HSE06 gives a W-for-Hf substitution complexed with a vacant O site in ordered Hf0.5Zr0.5O2 [Pc, No. 7] (an ordered alloy, in its lowest form at each charge) (remark: not checked against measurements) a sensitivity of the defect formation energy to biaxial tensile strain in the (001) plane, charge state +4, electron chemical potential at the VBM of -110 meV/% and a ∂E_form/∂ε for [100] uniaxial loading with free lateral relaxation, tensile strain positive, charge +4, Fermi energy at the VBM of -113 meV/%.
ωB97M-V with measured sublimation enthalpies gives the reaction 1/2 [RhCl(PF3)2]2(g) + 1/4 CH3OH(g) → Rh(s) + 2 PF3(g) + 1/4 CO(g) + HCl(g) (remark: this method missed its lab check) a change in enthalpy on reaction, ΔH, at 298 K of 0.89 eV.
rev-vdW-DF2 predicts that the band of the bend of NH bonded to three Ta (the 3rd highest in wavenumber of 3 such; 11 modes per cell) on θ-TaN(0001), with a full layer of NH in the places of the next N (0.9 nm² cell) (remark: such values missed their lab check in r2SCAN+rVV10; an idealized termination) has a mean harmonic wavenumber weighted by IR intensity of 618 cm^-1.
HSE06-D3(BJ)//r²SCAN+rVV10 gives the reaction N-H* + GeH4 → N-GeH3* + H2 (first ligand exchange) on β-Si3N4(0001) surface with 6.0 NH2/nm² and 6.0 NH/nm² (1.50 nm² cell) (remark: not checked against measurements) an adsorption energy E_ads of the reactant (negative = exothermic) of -0.29 eV, an E_rxn (non-interacting reactants to non-interacting products) of -0.04 eV, a net energy change for adsorption plus surface reaction, starting from separated reactants and excluding product desorption of -0.12 eV and an E_des of the gas-phase product of 0.08 eV.
rev-vdW-DF2 predicts that the band of the W-O stretch of O bonded to Mo and three W (mixed with the Mo-O stretch of O bonded to Mo and three W; the highest in wavenumber of 3 such; one mode per cell) at the reacting site after the step MoO2Cl* → MoO2* + Cl* (earlier: MoO2Cl2 dissociates at its bond to Cl) on clean W(110) surface (1.1 nm² cell) (remark: such values missed their lab check in r2SCAN+rVV10; other bonds also changed, which the equation doesn't show; the product may have lower forms) has a harmonic frequency of 506 cm^-1.
harmonic transition-state theory on RPBE//rev-vdW-DF2 predicts that the CHNH* → CH* + NH* step on a mixed Al/Ni-terminated NiAl(110) slab carrying 5.3 co-adsorbed Al(CH3) per nm² (0.94 nm² cell) (remark: an adsorbed state may be short-lived) has a log10 of the site-normalized backward rate constant in s⁻¹ at unit coverages, 300 °C of 1.4.
r²SCAN+rVV10 gives a C atom (in a molecule with no bond to the surface; bonded to H and 2 N; C-N 1.33 to 1.34 Å) of intact adsorbed 1,2,4-triazole on hydroxyl-covered (0001) face of alpha-Al2O3 bearing 15.3 bridged OH groups per square nanometre (coverage 0.73 per nm²) a C–H bond length of 1.08 Å and a z coordinate relative to the highest non-hydrogen atom of the slab without adsorbate of 3.7 Å.
ωB97M-V/SMD//B3LYP-D4 gives the aqueous oxidation of the Si-H bond of Si(SiH3)(OH)2-H (a cluster model of silicon) by H2O2 with HF (3 further explicit waters, etchant at 1 mol/L, its parts already together, multistep oxidation) (remark: this method missed its lab check) a Gibbs free energy of the reactant complex relative to the separated reactants at 25 °C of 16.2 kJ mol⁻¹, a ΔG_TS1 vs. isolated reactants (Si–O bond making plus 2 H transfers, T = 25 °C) of 68.3 kJ mol⁻¹, a Gibbs free energy of the intermediate (adduct) relative to the separated reactants at 25 °C of 63.1 kJ mol⁻¹ and a G_rel of the product complex (25 °C, reference: infinitely separated reactants) of -462.7 kJ mol⁻¹.
LAK on r²SCAN geometries gives a Zn atom (bonded to 4 O at 1.94 to 2.00 Å) (the highest in coupling of 3 such) in amorphous oxide of Ga and Zn in the atomic ratio 1:5 (defect-free, quenched sample 7) (remark: such values missed their lab check; a learned potential made the glass) an electric quadrupole interaction constant C_Q(⁶⁷Zn) of 10.3 MHz.
HISS + one-dimensional multiphonon theory with HSE06 coupling predicts that a Mg-for-Si substitution complexed with interstitial F in 4H-SiC (on the hexagonal site of Si, net spin 1 μB at charge -2 and 0 μB at charge -3) (remark: one charge is never the lowest (negative U); the pair isn't bound at some charges; such values missed their lab check badly, and real capture can be far faster) has a direct multiphonon-emission cross section for conduction-band electron capture at 300 K, q = -2 of 1.3e-20 cm².
r²SCAN predicts that an O atom (bonded to 2 Ga and 1 Zn; 3.76 Å from the defect) at interstitial H (charge -1; as a hydroxyl; nearest metals Ga at 2.3 Å, Ga at 2.5 Å, Ga at 2.5 Å, Zn at 3.0 Å and Zn at 3.5 Å) in amorphous Ga-Zn oxide (Ga:Zn = 1:2) (remark: such values missed their lab check; a learned potential made the glass; metals trap two of the electrons, and in HSE06 such forms are almost never as stable as charge +1) has a C_Q(¹⁷O) of 5.03 MHz and an asymmetry parameter η of the electric field gradient tensor of 0.20.
HSE06-D3(BJ)//r²SCAN+rVV10 gives the etch step (*Si)2SnCl2 + HCl(g) → (*Si)SnCl3 + *SiH (HCl breaking the Sn-Si back bond; once the site has reacted with 1 Cl2; Sn in place of the reacting Si atom) on (2×1)-reconstructed Si(100) surface with each dimer atom capped by a single Cl (1.18 nm² cell) (remark: includes the strain of a crowded layer; its k-points omit Γ, so the gap may be too wide) a theoretical band gap of the thin slab before the reaction step, including surface states of 1.77 eV, a slab HOMO energy vs. vacuum before the reaction step of -6.50 eV, a vacuum-referenced lowest unoccupied eigenvalue of the slab prior to the step of -4.73 eV and a theoretical band gap of the thin slab with adsorbed products, including surface states of 1.89 eV.
r²SCAN+rVV10 gives PH3 on GaN(0001) with a 3/4-monolayer H termination on surface Ga (25% of top Ga uncapped) (coverage 0.95 per nm², intact) (remark: the slab has an unscreened polarization field) a shortest bond length between an P atom of the adsorbate and an Ga atom of the surface of 2.47 Å and a largest P-H bond length change, adsorbed minus free molecule of -0.016 Å.
r²SCAN+rVV10 with HSE06 band edges predicts that a Re-for-Cd substitution in ordered Mg0.75Cd0.25Te [P-43m, No. 215] (an ordered alloy, in the growth that favours it most, with chemical potentials relative to the elements of 0 eV for Re and -0.78 eV for Cd) (remark: an unsure finite-size correction; not checked against measurements) has a defect formation energy at the valence band maximum (q = +3) of 2.15 eV.
r²SCAN predicts that vacancy-assisted K migration in Hf [P63/mmc, No. 194] (on Hf's site, paired with a vacancy of Hf) (remark: this method missed its lab check on differences between solutes) has an activation energy of diffusion with equilibrium vacancies of 3.15 eV and an activation energy for diffusion with a frozen-in vacancy concentration of 0.63 eV.
RPBE + defect scattering theory predicts that interstitial O complexed with a vacant Al site in Al2 Au1 [Fm-3m, No. 225] (remark: not checked against measurements; a host atom left its site as it relaxed; spin-orbit coupling would change it; only metastable, as the same atoms are lower as a pair) has a Δρ0/c in the dilute limit of 17.3 μΩ cm per at.%.
LAK on r²SCAN geometries predicts that a Ga atom (bonded to 5 O; 3.65 Å from the defect) at interstitial H (charge -1; as a hydroxyl; nearest metals Ga at 2.4 Å, Ga at 2.5 Å, In at 2.5 Å, Ga at 3.3 Å and Ga at 3.5 Å) in amorphous In-Ga-Zn-O (In:Ga:Zn = 1:4:1) (remark: such values missed their lab check; a learned potential made the glass; the structure isn't a minimum in HSE06; metals trap two of the electrons, and in HSE06 such forms are almost never as stable as charge +1; includes a lasting rearrangement of the glass) has a ⁷¹Ga C_Q of 14.7 MHz.
ωB97X-D3(BJ) gives the reactant complex of the gas-phase ligand exchange NbBr5 + Al(N(CH3)2)3 → Nb(N(CH3)2)Br4 + Al(N(CH3)2)2Br (singlet) an Al-Br internuclear distance for the bond formed in going from reactants to products of 2.78 Å and a Mayer bond order (MBO) of the Al–Br bond created during the reaction of 0.30.
ωB97M-V/C-PCM//B3LYP-D4 gives aqueous-phase scission of the germanium–oxygen bond in Ge(OH)3-OGe(OH)3 (a molecular model for GeO2) by the OH⁻ ion (2 further explicit waters, etchant at 1 mol/L, associative path) (remark: this method missed its lab check) a maximum Gibbs energy rise from the reactants or any minimum to a later transition state at 25 °C of 33.3 kJ mol⁻¹ and a log10 of the reaction rate per bond in 1/s from the Eyring equation at 25 °C with 1 M etchant of 7.0.
harmonic transition-state theory on RPBE//rev-vdW-DF2 gives SiHCl3* dissociation to SiHCl2* + Cl* on the (111) face of Si-terminated NiSi2 carrying 5.2 CH2CHCH2 per nm² (1.15 nm² cell) (remark: the layer has a lower arrangement that the search missed; the surface itself rearranges; the search may have missed a lower arrangement of the layer; the barrier may be too low, as DFT didn't follow the whole path) a log10 of the probability of reaction per impinging gas molecule at 300 °C, provided the layer does not block it of -31.3.
r²SCAN+rVV10 predicts that a rearranged form of bare monoclinic ZrO2(001), after replacing 8.4 O per nm² by S (1.07 nm² cell) (remark: a rebuilt layer, which a real surface needn't reach) has a HOMO level of the slab's upper half relative to vacuum of -7.17 eV and a LUMO energy of the top half of the slab with respect to the vacuum level of -5.03 eV.
r²SCAN predicts that an In atom (with a share of the trapped electrons; neighbours O at 2.05, 2.06, 2.18 and 2.39 Å; nearest metal Ga at 2.66 Å; 1.82 Å from the defect) at an O vacancy holding one H (charge -1; as H on metal; the missing O was bonded to 3 In and 1 Ga; nearest metals Ga at 1.6 Å, In at 1.8 Å, In at 2.3 Å, In at 2.7 Å and In at 3.4 Å) in amorphous In-Ga-Zn-O (In:Ga:Zn = 3:1:1) (remark: a learned potential made the glass; metals trap two of the electrons, and in HSE06 such forms are almost never as stable as charge +1) has a change in atomic-sphere s occupancy Δns (same atom, with the defect minus without) of 0.06.
harmonic transition-state theory on rev-vdW-DF2 predicts that the reaction Ir(MeCp)(cod)* + H* → Ir(cod)* + MeCpH* on Ir(100) (MeCpH: 1-methylcyclopentadiene, cod: 1,5-cyclooctadiene) (remark: this method missed its lab check on barriers; the path may rise further; only an estimate, as no saddle converged) has a log10 of the forward rate constant in site⁻¹ s⁻¹ at 200 °C and unit coverages of 11.2, a log10 of the forward rate constant in site⁻¹ s⁻¹ at 300 °C and unit coverages of 11.3, a log10 of the forward rate constant in site⁻¹ s⁻¹ at 400 °C and unit coverages of 11.4 and a log10 of the site-normalized backward rate constant in s⁻¹ at unit coverages, 300 °C of -16.1.
PBEsol predicts that C1 Zr1 [Fm-3m, No. 225] (in shear on (111) along [11-2], other stresses relaxed) (remark: not checked against measurements; in r2SCAN an instability sets in before the peak) has an engineering shear strain γ at the ideal shear strength of 42 %.
r²SCAN+rVV10 predicts that a surface Ti atom (bonded to H and 5 N; 0.1 Å above the adsorbate-free surface's top heavy atom; one of 2 alike) beside the adsorbed product of the step B2H6 → H* + B2H5* (B2H6 dissociates at its B-H bond) on clean TiN(100) surface (coverage 0.86 per nm²) (remark: the product may have lower forms) has a Ti–H bond length of 1.76 Å, a smallest bonded Ti–N distance of 2.11 Å and a d_max(Ti–N) of 2.22 Å.
LAK on r²SCAN geometries gives a Ga atom (bonded to 4 O; 3.51 Å from the defect) at an O vacancy (charge +2; the missing O was bonded to 2 In and 2 Ga; nearest metals Ga at 2.2 Å, In at 2.4 Å, In at 2.5 Å, Ga at 3.0 Å and Ga at 3.3 Å) in amorphous In-Ga-Zn-O (In:Ga:Zn = 2:3:1) (remark: such values missed their lab check; a learned potential made the glass) a ⁷¹Ga C_Q of 22.5 MHz.
HSE06 on r²SCAN geometries gives a Ga atom (bonded to 4 O; 3.68 Å from the defect) at interstitial H (charge -1; as H on metal; nearest metals Ga at 1.6 Å, Ga at 2.9 Å, In at 3.4 Å, In at 3.4 Å and Ga at 3.5 Å) in amorphous oxide of In and Ga in the atomic ratio 1:5 (remark: such values missed their lab check; a learned potential made the glass; usually not the lowest form at this charge) a ⁷¹Ga C_Q of 13.1 MHz.
RPBE on r²SCAN+rVV10 geometries gives a short-circuited TiN(111)/Al0.67Sc0.33N(0001)/TiN(111) capacitor with a wurtzite film and Ti-terminated electrodes (8 cation planes thick, ordered alloy with zigzag chains of the rarer cation, rock-salt TiN strained to fit the film, single domain, with Si in place of all the outermost cations at its top interface, polarized away from the top interface) (remark: not checked against measurements; the electrode is strained by up to 5.6%; an interface reacted; carriers spilled into the film in r2SCAN+rVV10, so barriers and fields reflect a pinned band edge, not the interface) an electron barrier shift ΔΦe at the upper interface (nonstoichiometric minus stoichiometric) of -1.05 eV.
r²SCAN+rVV10//rev-vdW-DF2 predicts that the reaction Al(CH3CH(CH2)CH3)2* + RuCl4* → Al(CH3CH(CH2)CH3)2Cl* + RuCl3* on Al/Ru-terminated RuAl(110) (remark: the same calculation in rev-vdW-DF2 missed its lab check; the slab's lower magnetic state isn't used) has a transition-state energy relative to the separately adsorbed reactants of 0.81 eV.
LC-ωPBE-D3(BJ)/SMD//B3LYP-D4 gives neutral Sn–O bond hydrolysis in Sn(OH)3–OSn(OH)3 (SnO2 cluster model) in water (6 further explicit waters, in pure water, hydrolysis) (remark: this method missed its lab check; a structure keeps a stray imaginary mode; includes the metal's uptake of water; the metal may hold too few waters; forms with a further bridge, which can be much lower, were left out) a Gibbs free energy of the reactant complex relative to the separated reactants at 25 °C of -116.8 kJ mol⁻¹.
HISS gives near-interface H interstitial in Si3N4/Si(111) (4.1 Å into the Si from interface 2, bonded to 2 Si at charge +1, bonded to 1 Si at charge -1, Fermi level at the VBM of Si, against H2 molecules) (remark: one site in one model; its depth differs with its charge; not checked against measurements) a formation energy (q = -1) of 2.83 eV.
r²SCAN gives carbon impurity on a germanium site at a pure-edge Lomer dislocation in Ge [Fd-3m, No. 227] (Burgers vector 1/2⟨110⟩, line along ⟨110⟩, glide plane (001), core structure: 5/7 ring, one defect per 16.1 Å of line) (remark: the crystal between the cell's cores is strongly sheared) a nearest-neighbor distance of C at the dislocation core, charge state 0 of 2.01 Å, a Löwdin atomic charge of C at the dislocation core (defect charge state 0) of -0.67 e, a separation between the most favourable binding site and the centre of the dislocation core in charge state 0 of 4.5 Å and an excess Voronoi volume of its most stable site in the clean dislocation core, for charge state 0 of -10.7 %.